First-principles data

r2SCAN on r2SCAN+rVV10 geometries gives a surface Ta atom (bonded to 10 Ta, and to 2 Cl of the adsorbate; 0.1 Å above the adsorbate-free surface's top heavy atom) beside the adsorbed product of the step WCl5 → WCl4* + Cl* on pristine Ta(110) (coverage = 0.81/nm2) (remark: the product may have lower forms) a Bader atomic charge q(Ta) in the electronic ground state of 0.19 e and an atoms-in-molecules (AIM) charge on Ta with the core vacancy present and its charge counted of -0.48 e.